CH3CH2CH2CH3 adsorbed on Ru(10-15) by detailed balance with unit sticking on optB88-vdW//rev-vdW-DF2 (remark: the same calculation in rev-vdW-DF2 missed its lab check on binding energies) → common logarithm of the desorption rate coefficient k$_{des}$ in s⁻¹ at 200 °C 7.6, common logarithm of the desorption rate coefficient k$_{des}$ in s⁻¹ at 300 °C 9.1, common logarithm of the desorption rate coefficient k$_{des}$ in s⁻¹ at 400 °C 10.1
YPdAl (Pnma), r2SCAN structure, axes b < a < c by r²SCAN with spin–orbit coupling + Boltzmann transport with a constant relaxation time (remark: the same calculation in r2SCAN missed its lab check on Hall coefficients for a constant mean free path; a component's sign depends on the scattering that is assumed) → 295 K ordinary Hall coeff. (low field, B along a, − for electrons, + for holes) 0.941 ×10⁻¹⁰ m³/C, ordinary Hall coefficient R$_0$ at 295 K in a weak field parallel to b (negative for electron-like carriers) -8.51 ×10⁻¹⁰ m³/C, 295 K low-field ordinary Hall coefficient (B along c, electrons negative, holes positive) 4.44 ×10⁻¹⁰ m³/C, directionally averaged low-field Hall coefficient R$_0$ at T = 295 K -1.04 ×10⁻¹⁰ m³/C
bare Mo(110), reaction Mo(C6H6)2 → C12H11Mo* + H* (by C-H scission) at a full inhibitor layer of butanethiol (bound by BuSH → C4H9S* + ½ H2; 5.9 per nm²), less one molecule per cell,, 1.54 nm² cell by rev-vdW-DF2//r²SCAN+rVV10 (remark: not checked against measurements; a spectator ligand has slipped on or left its metal) → activation energy from the adsorbed state 3.36 eV
beta-trisilicon tetranitride (P6$_3$/m), ($\mathrm{V_{N}}$ + $\mathrm{B_{Si}}$) complex, charge +1, spin 1/2, on the N site with 3 Si at a mean 1.73 Å, about Cs symmetry, nucleus: N with 3 Si at 1.70 to 1.76 Å, 1.7 Å from the atom with the most spin, mean of 2 alike by r²SCAN on HSE06 geometries (remark: this charge is never the stable one) → ¹⁴N nuclear quadrupole coupling constant -2.22 MHz, spin density integrated over the atom's Voronoi cell 0.026 electrons
SiO$_2$ on Si(001), Si dangling bond (backed by three Si, a model of the Pb1 centre) near the interface, 0.6 Å into the Si from interface 2, total charge 0, reaction: Si-H + NH3 → Si-NH2 + H2 by r²SCAN+rVV10 (remark: one path at one site in one model; an end point may not be fully relaxed; more than one step, with one saddle converged; the path dips below its start; not checked against measurements) → forward barrier height 0.83 eV
gas-phase ion-pair formation e⁻ + Si(iPr)F2 → SiF2⁻ + iPr⁺ + e⁻ by r²SCAN-D4//ωB97X-D3(BJ) (remark: not checked against measurements) → thermochemical threshold at 0 K 8.49 eV
interstitial Al atom in organosilicate glass (SiCOH) with one methyl per three Si atoms, q = +1, midgap Fermi level, mean over the most stable site in each supercell by PBEsol on r²SCAN geometries (remark: not checked against measurements; the glass is a bond-switching model) → formation energy with μ_Al = E(bulk Al) 0.91 eV, incorporation energy relative to an isolated Al atom -2.90 eV
yttrium-doped monoclinic HfO$_2$, S.G. P21/c, 6.25% cation-site doping, O-site vacancies 1.56% compensating and 1.56% uncompensated, fully relaxed, single Hf$_{30}$Y$_2$O$_{62}$ SQS by r²SCAN+rVV10 (remark: not checked against measurements) → total energy relative to the ferroelectric orthorhombic phase (Pca21) -28.0 meV per formula unit
aqueous Si(OSiH$_3$)(OH)$_2$-OH + HF$_2$⁻ reaction (Si–O cleavage, SiO$_2$ cluster model), 3 additional explicit water molecules, 1 M etchant, associative mechanism by DLPNO-CCSD(T)/CBS//B3LYP-D4 plus ωB97M-V/SMD solvation (remark: this method missed its lab check) → free energy of the product complex with respect to the isolated reactants at 25 °C 1.0 kJ mol⁻¹
alpha-aluminum(III) oxide, $\mathrm{C_{Al}}$ defect, charge +2, spin 1/2, about C1 symmetry, nucleus: Al with 6 O at 1.86 to 2.02 Å, 2.02 Å from the atom with the most spin by hybrid DFT (HSE06) (remark: the isotropic part lacks core polarization) → smallest-magnitude principal value of the ²⁷Al hyperfine tensor -8.83 MHz, principal ²⁷Al hyperfine coupling of second-largest magnitude -11.5 MHz, aluminum-27 A-tensor principal value with the largest magnitude -11.7 MHz
clean RuAl(110), surface Ru atom (bonded to H, 6 Al and 4 Ru, and to C and Zn of the adsorbate; 0.2 Å above the adsorbate-free surface's top heavy atom; one of 2 alike) beside intact adsorbed ZnEt2, coverage 1.00 × 10¹⁴ cm⁻² by PBEsol ΔSCF on r²SCAN+rVV10 geometries (remark: its lab check passed, but had no case like this; at best metastable, as a reacted form is lower) → Ru 3d5/2 binding energy shift relative to the substrate peak 0.28 eV
amorphous InGaZnO_x (In/Ga/Zn molar ratio 1/3/6), hydroxyl's O at interstitial H (charge +1) by r²SCAN with a full core hole (remark: such values missed their lab check; a learned potential made the glass; some sites aren't minima in HSE06; some sites include a lasting rearrangement of the glass) → O K-edge XANES onset energy shift with respect to the same atom in the defect-free host, averaged over the 3 sites where the absorber is bonded to 1 Ga and 1 Zn 1.68 eV, O K-edge XANES onset energy shift with respect to the same atom in the defect-free host, averaged over the 3 sites where the absorber is bonded to 1 In and 2 Zn 1.62 eV, shift of the onset of the O K-edge absorption (relative to the same atom without the defect, mean over the 3 sites where it's bonded to 3 Zn) 1.83 eV, defect-induced shift of the O K-edge XANES centroid for the same atom (mean of 15 sites) 0.88 eV, O K-edge XAS center-of-mass shift relative to the same atom with no defect (bottom of the range over 15 sites) 0.57 eV, change in centroid energy of an atom's O K-edge absorption on introducing the defect, highest of 15 sites 1.16 eV